NaZnCdAlSe₃S (P1) by DFT-PBEsol (remark: doubtful) => hole conductivity effective mass (directional harmonic mean) 0.392 m0
Al₄P₃As (P4̄m2) by DFT (r2SCAN) => hole conductivity effective mass (directional harmonic mean) 0.365 m0
GaAl3AsP2Sb (Amm2) by HISS => hole conductivity effective mass (directional harmonic mean) 0.271 m0, G_H 47.97 GPa, VRH-averaged elastic modulus E 119.9 GPa, highest zone-center phonon frequency of the computed cell 430.6 cm-1, ΔH_mix relative to GaAl₃As₃Sb (Amm2) and GaAl₃P₃Sb (Amm2) -2.449 meV per atom, ν_H 0.250
Y2Sc2InN5 (R3m) by rev-vdW-DF2 => hole conductivity effective mass (directional harmonic mean) 0.416 m0
KAcSnPbSe₄ (I4̄m2) by TASK => hole conductivity effective mass (directional harmonic mean) 0.145 m0
YIn₅O₉ (Cm) by DFT (LDA) => hole conductivity effective mass (directional harmonic mean) 1.285 m0
NaCd2InSe3S (Cm) by DFT-PBEsol => hole conductivity effective mass (directional harmonic mean) 0.319 m0, G_H 11.32 GPa, VRH-averaged elastic modulus E 31.13 GPa, highest zone-center phonon frequency of the computed cell 297.9 cm-1, ΔH_mix relative to NaCd₂InS₄ (I4̄2m) and NaCd₂InSe₄ (I4̄2m) 1.130 meV per atom, ν_H 0.375
Mg4SSeTe2 (Amm2) by DFT (LDA) (remark: doubtful) => hole conductivity effective mass (directional harmonic mean) 0.481 m0
Na₂HgSnS₄ (I4̄) by rev-vdW-DF2 => hole conductivity effective mass (directional harmonic mean) 0.646 m0
GaAl2BN4 (P3m1) by DFT (r2SCAN) => hole conductivity effective mass (directional harmonic mean) 0.744 m0
Sb₂OSeS (P1) by AM05 => hole conductivity effective mass (directional harmonic mean) 0.286 m0
MgHgO₂ (C2/c) by DFT-PBEsol => hole conductivity effective mass (directional harmonic mean) 1.058 m0, G_H 40.09 GPa, VRH-averaged elastic modulus E 106.2 GPa, ν_H 0.325, polycrystalline P-wave velocity 4.348 km/s
SrCa₅O₆ (C2/m) by DFT (r2SCAN) => hole conductivity effective mass (directional harmonic mean) 0.887 m0
BaCaZnAs2 (Cmc21) by DFT-PBEsol => hole conductivity effective mass (directional harmonic mean) 0.247 m0, G_H 29.81 GPa, VRH-averaged elastic modulus E 74.07 GPa, ν_H 0.242, polycrystalline P-wave velocity 4.164 km/s
RbSrSbCl₆ (P312) by r2SCAN+rVV10 (remark: doubtful) => hole conductivity effective mass (directional harmonic mean) 2.755 m0
RbNaZnO₂ (I4mm) by r2SCAN+D3(BJ) (remark: doubtful) => hole conductivity effective mass (directional harmonic mean) 2.025 m0
Cs2MgZnAg2Se4 (C222) by vdW-DF-cx => hole conductivity effective mass (directional harmonic mean) 0.700 m0
RbAgSc2S4 (P-6m2) by DFT-PBEsol (remark: doubtful: two programs disagree under PBEsol) => hole conductivity effective mass (directional harmonic mean) 1.367 m0
CsInTe₂ (C2) by DFT (LDA) => hole conductivity effective mass (directional harmonic mean) 0.387 m0
CdAlAsTe (R3m) by mBEEF => hole conductivity effective mass (directional harmonic mean) 0.240 m0
K₂CaTiS₄ (P2/m) by vdW-DF2 => hole conductivity effective mass (directional harmonic mean) 0.529 m0
SnSiS₄ (I4̄) by AM05 => hole conductivity effective mass (directional harmonic mean) 0.898 m0
CsHSe (P2₁/m) by SG4 => hole conductivity effective mass (directional harmonic mean) 0.965 m0
Ca₂SeH₂ (P3̄m1) by WC => hole conductivity effective mass (directional harmonic mean) 0.456 m0
Mg₂Si₂P₃Sb (C2) by mTASK => hole conductivity effective mass (directional harmonic mean) 0.382 m0
BaBeSbH (P3m1) by DFT-PBEsol => hole conductivity effective mass (directional harmonic mean) 0.697 m0, G_H 39.22 GPa, VRH-averaged elastic modulus E 93.59 GPa, elastic stiffness c11 115.8 GPa, elastic stiffness c12 20.77 GPa
AlIn2GaO6 (P-6m2) by DFT (r2SCAN) (remark: doubtful) => hole conductivity effective mass (directional harmonic mean) 1.907 m0
Cs₂BiOF₅ (I4mm) by AM05 (remark: doubtful) => hole conductivity effective mass (directional harmonic mean) 3.431 m0
K₃Na₆As₂P (Immm) by DFT-PBEsol => hole conductivity effective mass (directional harmonic mean) 0.227 m0, G_H 14.18 GPa, VRH-averaged elastic modulus E 35.33 GPa, highest zone-center phonon frequency of the computed cell 204.6 cm-1, ΔH_mix relative to KNa₂P (Fm3̄m) and KNa₂As (Fm3̄m) 1.083 meV per atom, ν_H 0.246
KHSe (I4mm) by vdW-DF2 => hole conductivity effective mass (directional harmonic mean) 0.887 m0
SrGeV₂O₈ (P3̄) by DFT (r2SCAN) (remark: doubtful) => hole conductivity effective mass (directional harmonic mean) 2.737 m0
Cs3KS2 (P-4m2) by DFT (r2SCAN) => hole conductivity effective mass (directional harmonic mean) 2.204 m0, highest zone-center phonon frequency of the computed cell 176.6 cm-1